Computed values

Crystal, System, Functional, Remark, Result
the reaction Hf(NH2)Cp2Cl2* → HfCp2(NH)Cl2* + H* on Hf/N-terminated HfN(100), -, harmonic transition-state theory on rev-vdW-DF2, "this method missed its lab check on barriers; an adsorbate's ring lies on the surface, and has nearly left its metal", log10 of the forward rate constant in s⁻¹ at 200 °C 4.5; log10 of the forward rate constant in s⁻¹ at 300 °C 5.9; log10 of the forward rate constant in s⁻¹ at 400 °C 6.9
"aqueous conversion of [Sc(C3H3O4)(H2O)5]²⁺ (pentagonal bipyramidal, singlet, ligand bound by 2 carboxyl O, protonated at carboxyl O) to [Sc(C3H3O4)(H2O)6]²⁺ (capped trigonal prismatic, singlet, ligand bound by 1 carboxyl O, protonated at carboxyl O)", "balanced by liquid water; ligand, in any protonation state: malonate", ωB97M-V/SMD//B3LYP-D4 with no outer waters, not checked against measurements, standard free energy change ΔG° at 25 °C 15.6 kJ mol⁻¹
Ni(111) (clean surface), "ordered monolayer of the phosphonic acid C8H19O3P (R-PO(OH)2 → RPO3H* + ½ H2, R = octyl)", optB88-vdW on rev-vdW-DF2 geometries, "not checked against measurements; a small difference, which magnifies errors", differential reaction energy per molecule from 3.21 to 3.85 molecules/nm² (negative = favorable) -2.1 eV; differential reaction energy per molecule from 3.85 to 4.81 molecules/nm² (negative = favorable) -3.0 eV
OH-terminated m-HfO2(001) (7.6 bridging OH nm⁻²), "surface Hf atom (bonded to 6 O, and to N of the adsorbate; 1.1 Å below the adsorbate-free surface's top heavy atom) beside reacted Sn(NMe2)4 (turned into C8H25N4Sn (with H from the slab, on Hf and O)), surface coverage 0.95 nm⁻²", r2SCAN on r2SCAN+rVV10 geometries, other products may be lower, "ground-state QTAIM charge of Hf 2.63 e; final-state partial charge on Hf from Bader analysis, including the charge of the core hole 2.75 e"